Zn2SbPI2 [Pm] by PBEsol+D3 → energy of mixing ΔE_mix (reference states: ZnSbI and ZnPI, both in space group Cmcm) 19.67 meV/atom
K2NiF4-type potassium tetrafluorozincate by r²SCAN → a 4.047 angstrom, lattice constant c 13.04 angstrom [measured: a = 4.058, c = 13.109 Å (K2NiF4 type)]
InSbTe3 [P2/m], sheet, 2 layers by rev-vdW-DF2 (remark: doubtful: the k-mesh, or the interpolation on it, may be too coarse) → mean density of states in a window of roughly ±0.2 eV centred on EF 0.358 states/eV per atom
ordered CoGa0.5Al0.5, (110) slab, t ≈ 8 Å, outermost Al atoms replaced with In by HSEsol (remark: doubtful) → mean density of states in a window of roughly ±0.2 eV centred on EF 0.321 states/eV per atom
Ru5Rh2Al7 [P2/m], Cu at the Ru position (CuRu) (site 2 of 3), site fraction 1/10 by r²SCAN → a 6.652 angstrom, cell length b 2.986 angstrom, lattice constant c 9.397 angstrom, mean distance between the dopant and its 8 nearest neighbours 2.626 angstrom, relative change in volume per atom -0.222 %
Cs2TlSb [Imm2], (100) surface, 11.5 Å film by HLE16 → ionisation energy 2.26 eV
ordered Ba0.5Ca0.5As [P-6m2], (11-20) surface plane, 11.8 Å thin film by r²SCAN (remark: doubtful: the k-mesh, or the interpolation on it, may be too coarse) → smallest interatomic separation 2.532 angstrom
ordered Sr0.8Ca0.2S [I4/mmm], neutral H at an interstitial site (H_i), 30-atom host supercell by HSE → calculated E_LUMO − E_HOMO 1.450 eV, M_tot per cell 1 μB, largest local magnetic moment (spin contribution) 0.511 μB
Ti4CrAlC2 [P-6m2] by r²SCAN → formation enthalpy -0.60 eV per atom
TiTaCu2Ge4 [P4mm] by GGA-PBEsol → mean density of states in a window of roughly ±0.4 eV centred on EF 0.253 states/eV per atom
Pt3Pd2Zn4 [P-3m1], (10-11) surface plane, 10.1 Å thin film by HISS → calculated VBM–CBM gap 0.00 eV
Ga2PbBr6 [R3], neutral Cu at an interstitial site (Cu_i), relative to the pure elements, supercell of 36 atoms by MACE-MPA-0+D3(BJ) (machine-learned potential) → E_form 1.38 eV